Simulation summary

## neutral I atom interacting with a neutral Pt atom in vacuum, sign convention: + for a positive Pt end, state: lowest found
scalar-relativistic r²SCAN results
dipole moment (0.9 Å apart): 5.66 D
dipole moment (1 Å apart): -1.95 D
dipole moment (1.1 Å apart): -1.73 D
dipole moment (1.2 Å apart): -0.73 D
dipole moment (1.3 Å apart): -0.20 D
dipole moment (1.4 Å apart): 0.35 D

## gaseous tBu-dad, name: 1,4-di-tert-butyl-1,4-diazabutadiene
ωB97M-V without VV10//ωB97X-D3(BJ) results
dipole moment: 0.00 D
mean static electronic polarizability: 22.3 Å³

## gaseous Mo(iPr-amd)3, iPr-amd: N,N'-diisopropylacetamidinato
PBE0-D3(BJ) results
dipole moment: 0.08 D
HOMO energy: -4.26 eV
calculated HOMO-LUMO gap: 4.00 eV
zero-point energy: 1927.8 kJ/mol
standard entropy at 298 K: 978 J/(mol K)
harmonic wavenumber of the strongest infrared band: 1576 cm-1

## an isolated pair of neutral V and Ba atoms, lowest electronic state found, positive if the Ba end is positive
scalar-relativistic r²SCAN results
dipole moment (0.7 Å apart): -0.34 D
dipole moment (0.8 Å apart): 1.52 D
dipole moment (0.9 Å apart): 2.31 D
dipole moment (1 Å apart): 2.22 D
dipole moment (1.1 Å apart): 2.33 D
dipole moment (1.2 Å apart): 0.76 D

## gaseous CdCl2
PBE0-D3(BJ) results
dipole moment: 0.00 D
HOMO energy: -8.92 eV
calculated HOMO-LUMO gap: 6.73 eV
zero-point energy: 5.6 kJ/mol
standard entropy at 298 K: 282 J/(mol K)
harmonic wavenumber of the strongest infrared band: 426 cm-1

## gaseous BF3(py), py: pyridine
PBE0-D3(BJ) results
dipole moment: 8.12 D
HOMO energy: -8.93 eV
calculated HOMO-LUMO gap: 6.58 eV
zero-point energy: 274.8 kJ/mol
standard entropy at 298 K: 388 J/(mol K)
harmonic wavenumber of the strongest infrared band: 899 cm-1

## neutral Ge atom interacting with a neutral Y atom in vacuum, sign convention: + for a positive Y end, state: lowest found
scalar-relativistic r²SCAN results
dipole moment (2.2 Å apart): 5.15 D

## gaseous GeHBr3
PBE0-D3(BJ) results
dipole moment: 1.13 D
HOMO energy: -8.57 eV
calculated HOMO-LUMO gap: 6.31 eV
zero-point energy: 28.6 kJ/mol
standard entropy at 298 K: 361 J/(mol K)
harmonic wavenumber of the strongest infrared band: 681 cm-1